## InGaZnO₄ in a low-density amorphous state at 5.53 g/cm³, In atom (neighbours O at 2.09, 2.13, 2.18, 2.18, 2.19 and 2.19 Å; nearest metal Zn at 2.96 Å; 4.18 Å from the defect) at interstitial H (charge 0; as H on metal; nearest metals Zn at 1.7 Å, Zn at 1.8 Å, Ga at 2.6 Å, Ga at 3.3 Å and Zn at 3.3 Å)
HSE06 on r²SCAN geometries results
remark: a learned potential made the glass; this method's Ga and In couplings were 30 to 70% too small in two measured radicals; the isotropic part lacks core polarization; this form is never the stable one in HSE06
Fermi contact term for ¹¹⁵In: -86.8 MHz
smallest-magnitude principal value of the ¹¹⁵In hyperfine tensor: -73.9 MHz
¹¹⁵In A-tensor principal value (middle by absolute value): -91.8 MHz
principal value of A(¹¹⁵In) with the largest magnitude: -94.8 MHz